formula & space group & system & functional & remark & result \\
\hline
AuSnIn2 & Pm & on the lattice of AuAgIn2 & DFT (PBEsol) & doubtful: it relaxed to a cell whose proportions differ from the given one's by over 8% & D(E) averaged from about 0.2 eV below to about 0.2 eV above EF 0.352 states/eV per atom; mean Fermi velocity ⟨vF⟩ 10.45 10⁵ m/s; direction-averaged Drude plasma frequency 8.472 eV; orientation-averaged ρλ product 8.587 10⁻¹⁶ Ω m² \\
SnTe2 & P-3m1 & - & DFT-LDA & - & D(E) averaged from about 0.2 eV below to about 0.2 eV above EF 0.536 states/eV per atom \\
YSc2Rh3 & P4/mmm, no. 123 & - & SCAN & doubtful & D(E) averaged from about 0.2 eV below to about 0.2 eV above EF 0.317 states/eV per atom \\
Zr5C & R-3m & - & SG4 & - & D(E) averaged from about 0.2 eV below to about 0.2 eV above EF 1.038 states/eV per atom \\